fluorinated m-HfO2(-111) at a coverage of 18.3 F atoms nm⁻², surface Hf atom (bonded to 4 F and 4 O; 2.2 Å below the adsorbate-free surface's top heavy atom; one of 2 alike) beside intact adsorbed benzotriazole, coverage 0.76 per nm² / r²SCAN+rVV10 (remark: the surface is metastable, as it has a lower form; a bond of the surface opens) / minimum Hf–F bond length: 1.91 Å / maximum Hf–F bond length: 2.26 Å / minimum Hf–O bond length: 2.10 Å / maximum Hf–O bond length: 2.30 Å